First-principles data

r2SCAN+SOC gives electrons in BaMg4Ge3 [P4/mmm] (remark: The undoped crystal's own electrons and holes change the coefficient by 10 μV/K or more up to 10²⁰ per cm³ at 300 K, up to 10²⁰ at 600 K and up to 10²⁰ at 900 K, and the second set's often at heavier doping and lower temperature too. Those values, of which some even have their sign reversed, hang on the overlap, and on giving electrons and holes the same relaxation time. r2SCAN can close a real gap. HSE06 gives these bands no gap) a thermoelectric power at room temperature and a carrier density of 1e+18 cm⁻³ of 31 uV/K, a thermoelectric power at room temperature and a carrier density of 1e+19 cm⁻³ of 30 uV/K, a thermoelectric power at room temperature and a carrier density of 1e+20 cm⁻³ of 10 uV/K and a thermoelectric power at room temperature and a carrier density of 1e+21 cm⁻³ of -21 uV/K.
r2SCAN+rVV10 predicts that BaSrAgBi [F-43m] (for T = 300 K) has a cubic anharmonic force as a percentage of the harmonic force at classical thermal displacements of 24, a % of heat-carrying phonon scattering from 4ph processes of 15 and a coherence contribution to lattice thermal conductivity in percent of 10.
r2SCAN+SOC predicts that electrons in AgCd2GaSe4 [Pm] (remark: The undoped crystal's own electrons and holes change the coefficient by 10 μV/K or more up to 10²⁰ per cm³ at 300 K, up to 10²⁰ at 600 K and up to 10²⁰ at 900 K, and the second set's often at heavier doping and lower temperature too. Those values, of which some even have their sign reversed, hang on the gap, and on giving electrons and holes the same relaxation time. r2SCAN usually makes a gap too narrow. HSE06 gives these bands a gap of 0.02 eV) has a thermoelectric power at room temperature and a carrier density of 1e+18 cm⁻³ of 11 uV/K, a thermoelectric power at room temperature and a carrier density of 1e+19 cm⁻³ of -10 uV/K and a thermoelectric power at room temperature and a carrier density of 1e+20 cm⁻³ of -82 uV/K.
HSE06 hybrid DFT predicts that PbIBr [Pnma] has an electronic dielectric constant of 6.27, a refractive index n of 2.50, a refractive index anisotropy (Δn) of 0.201, a sub-gap reflectivity R of 0.184 and an electronic polarizability α_e of 15.3 Å³ per formula unit.
r2SCAN meta-GGA gives MnFe3Al4 [P4/mmm] a Δa/a (%) per 1% ΔV/V of 0.31 and a Δc/c_0 in percent at a ΔV/V_0 of 1% of 0.38.
r2SCAN meta-GGA gives cadmium titanate (CdTiO3) [Pmc21] a refractive index for light polarized along the a axis of 2.504, an index of refraction for b-polarized light of 2.499 and a refractive index for light polarized along the c axis of 2.465.
r2SCAN+rVV10 gives BaBi2F12 [P1] (remark: without LO-TO splitting) a highest optical phonon frequency at Γ of 603 cm^-1.
r2SCAN+U+rVV10 predicts that WO3N2H4 [P3221] has a minimum N–H interatomic distance of 1.03 Å and a minimum W–O interatomic distance of 1.75 Å.